HSE06 predicts that CdCs2GeI6 (space group Fm-3m) has a calculated band gap of 1.20 eV.
Meep, on r²SCAN+rVV10 gives AgB3Re2 (space group P-3m1) a contrast of the mask's dense lines of 96.9 % and a mask's difference in best focus between two pitches of 5.6 nm.